Crystal; Symmetry; Theory; Remark; Hole mass (harmonic mean over directions) [m_e]
tetragonal ordered In0.5Al0.5YN2; I-4, no. 82; PBEsol; doubtful; 1.992